First-principles data

A two-dimensional crystal of Bi3InSb2Te9 was studied in hybrid DFT (HSE06), where its lattice constant a equals 4.312 Å, its length of lattice vector b equals 11.47 Å and its thickness t measured between outermost atomic centres equals 7.460 Å.

A (110) film of Zr3Ti2Zn (about 9 Å thick) was studied in DFT-PBEsol, where its workfunction equals 3.95 eV.

Tl2HgBr4(001) (space group C2/m) (slab thickness = 22.2 Å) was studied in hybrid DFT (HSE06), where its ionisation energy equals 6.41 eV.

Na5CuAs2 (space group C2/m) was studied in PET-OMat-S (machine-learned potential), where its mean atomic volume equals 23.1 Å³/atom.

Si_As (site 1 of 5) in As5Te7I (space group P1) (1-in-10 replacement) was studied in HSE06+D3(BJ), where its computed width of the largest electronic gap close to EF equals 0.226 eV and its computed HOMO-LUMO gap equals 0.000 eV.

PtNi3(11-20) (space group R-3m) (slab thickness = 3.9 Å) was studied in DFT (r2SCAN), where its DOS within ~0.2 eV of EF equals 1.171 states/eV per atom, its spin polarization around the Fermi energy equals -71.88 % and its largest on-site spin moment equals 0.951 Bohr magnetons.

Within DFT-PBEsol, neutral V_Fe (site 2 of 2) in FeNi2 (space group P-62m) (calculated in a cell of 27 atoms) is found to have a DOS within ~0.4 eV of EF of 1.014 states/eV per atom, a spin polarization around the Fermi energy of -42.33 %, a net μ_spin per cell of 32.27 Bohr magnetons and a largest on-site spin moment of 2.900 Bohr magnetons.

Zr3Pt (space group Pm-3n) was studied in DFT-PBEsol, where its DOS within ~0.4 eV of EF equals 1.068 states/eV per atom.

Within DFT (r2SCAN), a neutral P interstitial in Ga5Al3P8 (space group Pmm2) (32-atom cell) is found to have a computed width of the largest electronic gap close to EF of 0.593 eV and a computed HOMO-LUMO gap of 0.000 eV.

WCr (space group P4/nmm) was studied in DFT-PBEsol, where its formation energy per atom equals 0.09 eV/atom.

Tl_Si in InSiTe3 (space group P-31m) (25% Tl substitution) was studied in r²SCANh (remark: doubtful: the run may have ended in a false, metastable or unconverged electronic or spin state), where its computed width of the largest electronic gap close to EF equals 0.543 eV.

Neutral Mg_Au in MgScAu2 (space group Fm-3m) (64-atom supercell, elemental reference states) was studied in DFT-PBEsol (remark: doubtful), where its formation enthalpy equals 1.21 eV.

The (010) surface of HgZn3Te4 (space group Cm) (4.4 Å film) was studied in PBEsol+D3(BJ) (remark: doubtful: it includes the strain energy of another functional's geometry), where its surface energy per unit area equals 0.49 J/m2.

Within r²SCAN+rVV10, ZrAgAl(11-20) (space group P63/mmc) (slab thickness = 9.1 Å) (remark: doubtful: it includes the strain energy of another functional's geometry) is found to have a surface energy per unit area of 1.83 J/m2.

Within hybrid DFT (HSE06), RuNiCuAl2 (space group I4mm) is found to have a computed electronic band gap of 0.00 eV.

Pt2NiCu3(100) (space group C2/m) (slab thickness = 7.8 Å) was studied in HSE12s, where its DOS within ~0.2 eV of EF equals 0.368 states/eV per atom.